First-principles data

formula, symmetry, case, theory, remark, result
α-cristobalite SiO2(101) slab with 4.9 single Si–OH groups per square nanometer of surface, -, "reaction O-Nb(OEt)4* + H2O → O-Nb(OH)(OEt)3* + EtOH (co-reactant's ligand exchange; following O-H* + Nb(OEt)5 → O-Nb(OEt)4* + EtOH; the grafted Nb is bonded to one O and one OH of the surface), simulation cell of area 1.63 nm²", r²SCAN+rVV10, -, lower bound on the imaginary frequency of the transition state 318 cm-1
a regular Si-Si bond with added H near the interface of SiO2 on relaxed Si0.25Ge0.75(001), -, 0.7 Å into the Si0.25Ge0.75 from interface 2, DFT-r2SCAN, one site in one model; the passivant doesn't stay bonded at the defect; the defect moves or rebonds away from this site; its rebonding leaves an atom further out short of a bond; this method missed its lab check, "bond length Si-H (q = -1) 1.509 angstrom; Si-H stretch harmonic vibrational frequency in the -1 charge state 2058 cm-1; anharmonically corrected Si-H stretching frequency, q = -1 1989 cm-1; harmonic ω(Si-D) at charge state -1 1480 cm-1; anharmonic stretch wavenumber of the Si-D bond, charge -1 1445 cm-1"
"aqueous conversion of [Ru(C10H13N2O8)(H2O)] (octahedral, doublet, ligand bound by 2 amine N and 3 carboxyl O, protonated at carboxyl O) to [Ru(C10H13N2O8)] (octahedral, doublet, ligand bound by 2 amine N and 4 carboxyl O, protonated at carboxyl O)", -, "balanced by liquid water; ligand, in any protonation state: ethylenediaminetetraacetate", LC-ωPBE-D3(BJ)/SMD//B3LYP-D4 with no outer waters, not checked against measurements, "standard Gibbs energy change (ΔG°, 25 °C) 9.5 kJ mol⁻¹"
β-Si3N4(0001) with 6.0 NH2 and 6.0 NH per nm², -, "reaction N-H* + N-AlMe(OiPr)* → (N)2Al(OiPr)* + CH4 (later ligand exchange; following N-H* + AlMe2(OiPr) → N-AlMe(OiPr)* + CH4; the grafted Al is bonded to one N and two NH2 of the surface), 1.50 nm² cell", rev-vdW-DF2//r²SCAN+rVV10, not checked against measurements; other bonds change too, "ΔE_rxn (to separated products) -0.12 eV; ΔE_rxn to the adsorbed products, prior to product desorption -0.26 eV; E_des of the gas-phase product 0.14 eV"
SiH3 adsorbed on Si-terminated PtSi(011) (axes b < a < c) precovered with 3.8 CH2CHCH2 per nm², -, A = 1.58 nm², r²SCAN+rVV10//rev-vdW-DF2, the same calculation in rev-vdW-DF2 missed its lab check on clean surfaces, "formation energy w.r.t. SiH4(g) + H2(g) -0.51 eV; change in adsorbate binding energy from the clean surface (positive = weakened, negative = strengthened) 0.54 eV"
wurtzite gallium mononitride, P6_3mc, "Rh(Ga), charge 0, spin 1, about C3v symmetry, nucleus: N with 3 Ga at 1.92 to 1.95 Å and 1 Rh at 2.07 Å, 2.07 Å from the atom with the most spin, mean of 3 alike", DFT-HSE06, -, a_iso(¹⁴N) 12.8 MHz; axial part b of the ¹⁴N hyperfine interaction (A∥ = a_iso + 2b) 3.36 MHz; ¹⁴N NQCC 0.51 MHz; nuclear quadrupole coupling asymmetry η 0.06; atomic spin population (Voronoi partitioning) 0.182 electrons; PAW-sphere s spin population of the atom 0.010 electrons
"rearranged form of fluorinated β-Ga2O3(010), with terminal F and bridging F", -, "recoil ejection of GaF from the surface, outward-normal kick to the whole GaF group incl. shared ligands, 2 Ga-O, 3 Ga-F and 1 F-Ga bonds to the surface, Ga 1.57 Å below the highest atom, 1.37 nm² cell, 0 K, one trajectory, 14.49 eV recoil, departing fragment = kicked atoms plus ligands that stayed on them, minus any that broke away", r²SCAN molecular dynamics, -, restoring force on the departing fragment at 9.47 fs 6.10 eV/Å; restoring force on the departing fragment at 20.1 fs 4.52 eV/Å; restoring force on the departing fragment at 32.06 fs 4.11 eV/Å; restoring force on the departing fragment at 44.54 fs 4.71 eV/Å; restoring force on the departing fragment at 62.05 fs 4.45 eV/Å; restoring force on the departing fragment at 83.26 fs 0.89 eV/Å
the gas-phase dissociative electron attachment e⁻ + MnCp(CO)2(N2) → MnCp(CO)(N2)⁻ + CO, -, -, PBE0-D3(BJ)//ωB97X-D3(BJ), not checked against measurements; the double hybrid and the other functionals disagree, thermodynamic threshold energy at 0 K 0.83 eV
W, Im-3m, "randomly placed Ta atoms on W sites, 6.0 per 100 lattice sites", DFT-PBEsol, -, "r.m.s. atomic displacement √⟨u²⟩ relative to the lattice sites 0.01 angstrom; maximum principal strain across cells, referenced to the volume-matched perfect crystal, with an uncertainty of up to 2 percentage points 0.1 %"
a-InGaO (In:Ga = 1:1), -, "O atom (bonded to 4 In; 2.56 Å from the defect) at an O vacancy with one H 3.2 Å away (charge -1; as H on metal; the missing O was bonded to 1 In and 2 Ga; the metals nearest to the vacant site are In at 1.7 Å, Ga at 1.7 Å, Ga at 2.2 Å, Ga at 2.6 Å and Ga at 3.5 Å)", DFT-r2SCAN, "not checked against measurements; a learned potential made the glass; metals trap two of the electrons, and in HSE06 such forms are almost never as stable as charge +1; includes a lasting rearrangement of the glass; without the cell's charged background, about 0.2 eV higher per unit of positive charge; with the core hole its sign may differ", "O 1s binding energy shift in the initial-state approximation, relative to the O mean in the pristine film -0.35 eV; defect-induced initial-state shift in the O 1s binding energy of the same atom -0.13 eV"
amorphous 3:2:1 indium-gallium-zinc oxide, -, "O atom (neighbours Ga at 1.88 Å (which has 4 O), In at 2.13 Å (6 O), In at 2.26 Å (6 O)), defect-free, melt-quenched sample 5, broadened by 1 eV, energy scale aligned to the experimental peak of ZnO", r²SCAN with half a core hole, not checked against measurements; a learned potential made the glass, height of the only peak in the O K-edge absorption cross-section 1.20 Mb
diamond (carbon), -, "Zn(C), charge 0, spin 1, about C2v symmetry, nucleus: C with 3 C at 1.48 to 1.51 Å and 1 Zn at 1.78 Å, 2.94 Å from the atom with the most spin, mean of 2 alike", DFT-HSE06, -, isotropic ¹³C hyperfine coupling constant 8.84 MHz; anisotropic ¹³C HFC A_aniso (A∥ = A_iso + 2A_aniso) 8.21 MHz; atomic spin population (Voronoi partitioning) 0.133 electrons; PAW-sphere s spin population of the atom 0.005 electrons; atomic p spin population ρp (PAW sphere) 0.088 electrons
monoclinic HfO2, P21/c, "W on Hf's site next to Zr on Hf's site, charge 0, spin 1, about C1 symmetry, nucleus: Hf with 7 O at 2.04 to 2.25 Å, 3.41 Å from the atom with the most spin", DFT-HSE06, hardly checked against measurements for such a metal; the isotropic part lacks core polarization, smallest-magnitude principal value of the ¹⁷⁷Hf hyperfine tensor 7.85 MHz; principal component of A(¹⁷⁷Hf) with the second-largest magnitude 8.36 MHz; largest-magnitude principal value of the ¹⁷⁷Hf hyperfine tensor 8.97 MHz
the gas-phase ligand exchange Cu(dmap)2 + SiH2I2 → Cu(dmap)I + SiH2IOCH(CH2N(CH3)2)(CH3), -, dmap: 1-dimethylamino-2-propoxide, ωB97M-V//ωB97X-D3(BJ), "not checked against measurements; part of the path wasn't followed, so the barrier may be higher", "transition-state enthalpy at 298 K (relative to the separated reactants, doublet path) -58.2 kJ/mol"
a-InGaO (In:Ga = 1:5), -, "O atom (bonded to 3 Ga at 1.87 to 1.98 Å), melt-quench model no. 5, without defects", DFT-r2SCAN, such values missed their lab check; a learned potential made the glass, ¹⁷O QCC (C_Q) 6.64 MHz; asymmetry parameter of the nuclear quadrupole interaction 0.26
amorphous 2:3:1 indium-gallium-zinc oxide, -, "In atom (neighbours O at 2.08, 2.17, 2.19, 2.27 and 2.47 Å; nearest metal Ga at 2.97 Å; 1.94 Å from the defect) at an O vacancy with one H 2.3 Å away (charge 0; as H on metal; the missing O was bonded to 2 In and 1 Ga; the metals nearest to the vacant site are Ga at 1.6 Å, In at 1.9 Å, In at 3.3 Å, In at 3.4 Å and Ga at 3.6 Å)", DFT-r2SCAN, not checked against measurements; a learned potential made the glass; this method's Ga and In couplings were 30 to 70% too small in two measured radicals; the isotropic part lacks core polarization; this form is never the stable one in HSE06, isotropic hyperfine constant A_iso of ¹¹⁵In 1917 MHz; smallest-magnitude eigenvalue of the In-115 hyperfine matrix 1844 MHz; ¹¹⁵In hyperfine coupling tensor principal component (intermediate in magnitude) 1849 MHz; principal ¹¹⁵In hyperfine coupling constant of greatest magnitude 2057 MHz
elementary step CH3CHCH* → CH3CCH* + H* at the Si/Ti-terminated (0001) surface of Ti5Si3, -, -, optB88-vdW//rev-vdW-DF2, not checked against measurements; the program warned about an electronic state, "energy change of the surface reaction, each species adsorbed on its own -1.97 eV"
AlGaSb2, P-4m2, "Ba(Al), ordered phase of the alloy", r²SCAN+rVV10, -, "nearest-neighbour Ba–Sb distance, charge state 0 3.17 angstrom; Ba off-site displacement, q = 0 1.23 angstrom; nearest-neighbour Ba–Sb distance, charge state -1 3.16 angstrom; Ba off-site displacement, q = -1 1.41 angstrom"
amorphous 1:2:1 indium-gallium-zinc oxide, -, "Ga atom (bonded to 4 O; 2.77 Å from the defect) at interstitial H (charge +1; as a hydroxyl; nearest metals Zn at 2.2 Å, Zn at 2.6 Å, Ga at 2.7 Å, Ga at 2.8 Å and In at 2.9 Å)", HSE06 on r²SCAN geometries, such values missed their lab check; a learned potential made the glass, ⁷¹Ga quadrupole coupling constant (C_Q) 26.0 MHz
scandium trialuminide (Al3Sc), Pm-3m, "free-standing 1.3 nm thick (110) film, 9 atomic layers thick, Al-terminated top and bottom, top side covered with 4.2 ordered N adatoms per nm²", PBEsol on rescaled r²SCAN geometries, this method missed its lab check on elements' work functions, average work function of the top and bottom surfaces 4.20 eV
"aluminum-doped diamond (Fd-3m, 1.56% of C sites substituted, 2.8×10²¹ cm⁻³)", -, "periodic charge-neutral doping, pristine r2SCAN lattice constants, SOC not included", HSE06 on r²SCAN geometries, not checked against measurements; its carriers are neither clearly free nor bound, "CBM shift upon doping, with host-core alignment 0.068 eV; unfolded weight at the conduction band edge Ec 94 %; CBM weight on Al 2.5 %"
amorphous 5:1:3 indium-gallium-zinc oxide, -, "Zn atom (bonded to 4 O; 3.63 Å from the defect) at interstitial H (charge -1; as H on metal; nearest metals In at 1.8 Å, In at 2.0 Å, Zn at 2.5 Å, Zn at 2.7 Å and In at 2.9 Å)", DFT-r2SCAN, "not checked against measurements; a learned potential made the glass; usually not the lowest form at this charge; without the cell's charged background, about 0.2 eV higher per unit of positive charge; with the core hole its sign may differ", "Zn 1s binding energy shift in the initial-state approximation, relative to the Zn mean in the pristine film 0.25 eV; defect-induced initial-state shift in the Zn 1s binding energy of the same atom 0.08 eV"
Ge(100)-(2×1):H with one H bonded to each Ge of every dimer, -, "band of the Hf-N stretch of N bonded to two C and Hf (mixed with the N-C stretch of CH2 bonded to C and N; the lower in wavenumber of 2 such; one mode per cell) at the reacting site after the step Ge-H* + Hf(NEtMe)4 → Ge-Hf(NEtMe)3* + HNEtMe, simulation cell of 1.3 nm²", DFT-PBEsol, the product may have lower forms, bond length averaged over the stretching bonds 2.006 angstrom
C on Si's site near the interface of pseudomorphic Si0.75Ge0.25 on Si(001), -, "2.1 Å into the Si0.75Ge0.25 from interface 1, at a site bonded to 4 Si", DFT-HSE06, one site in one model; shallow levels aren't counted, charge state with the lowest formation energy at every Fermi level in the Si0.75Ge0.25 gap 0.00 e
bare Al(111), -, "ordered monolayer of the phosphonic acid C11H25O4P (R-PO(OH)2 → RPO3H* + ½ H2, R = 11-hydroxyundecyl), 4.15 molecules per nm², 2 per cell", rev-vdW-DF2, this kind of calculation missed its lab check; such changes were mostly too negative; a thicker slab binds a little more weakly, WF shift vs. uncoated substrate -1.87 eV
substitutional H atom in the top layer of Nb(110), -, "H relaxed to one side of the vacancy, including the energy of vacancy formation", rev-vdW-DF2, "this method missed its lab check on pure metals; metastable, as the impurity lies lower away from the site", "replacement energy of Nb by H, with ½ H2(g) as the H source and solid Nb as the Nb reservoir 0.62 eV; ΔE_seg (this site minus the equivalent site at 4.6 Å depth) -1.43 eV"
wet-chemical oxidation of the Ge-Ge bond in the germanium model cluster GeH(GeH3)2-GeH3 by aqueous H2O2 containing HF, -, "one-step oxidation mechanism, with 3 additional explicit waters, etchant as a preformed complex at 1 M", r²SCAN-D4/SMD//B3LYP-D4, this method missed its lab check, "ΔG of the reactant complex vs. separated reactants (25 °C) 22.4 kJ mol⁻¹; ΔG‡ relative to separated reactants for 2 Ge-O bonds forming, Ge-Ge bond breaking, O-O bond breaking and H transfer, 25 °C 96.7 kJ mol⁻¹; product-complex free energy at 25 °C, referenced to the free reactants -324.7 kJ mol⁻¹"
Hf0.75Zr0.25O2 (polar orthorhombic Pca2₁) doped with Mg on 6.25% of the cation sublattice and charge-balanced by vacancies on 3.12% of O sites, -, "zero stress, single Hf23Zr7Mg2O62 SQS cell, homogeneous polarization switching with polar and spacer layers interchanged", DFT (LDA), the same calculation in r2SCAN+rVV10 missed its lab check; real films switch at far lower fields, "ideal coercive field from the steepest point of the switching energy profile, forward 10.9 MV/cm; homogeneous-switching coercive field from the path's steepest slope, backward 4.6 MV/cm"
gaseous Cu(acac)(NCMe), -, name: (acetonitrile)(acetylacetonato)copper, binary-encounter-Bethe (BEB) theory on G0W0 levels//ωB97X-D3(BJ), not checked against measurements, maximum of the total ionization cross section σ_ion(E) for electron collisions 28.0 Å²; energy of the electron-impact ionisation cross-section maximum 84 eV
surface-hydroxylated m-ZrO2(-111) (4.5 OH_br/nm²), -, "intact adsorbed InMe3, coverage 0.75 × 10¹⁴ cm⁻²", r²SCAN on r²SCAN+rVV10 geometries, a bond of the surface opens, vacuum-level shift upon adsorption (vs. the adsorbate-free surface) 0.29 eV
structurally amorphous Ru72Mo18N10, -, melted and then quenched, r²SCAN on PBEsol geometries, a learned potential made the glass, density of states at the Fermi level 0.80 states/(eV atom)
ZnO, -, "potassium incorporated on the zinc sublattice, charge -1, defect conc. 1E20 cm-3, w/o free-carrier scattering", r²SCAN + T-matrix and Boltzmann transport, this method missed its lab check on dopants that give free carriers; the longest shear waves are probably too slow, "avg. phonon-defect scattering rate (ΔM only, f = 0.5 THz) 0.0020 ns⁻¹; avg. phonon-defect scattering rate (ΔM only, f = 1 THz) 0.029 ns⁻¹"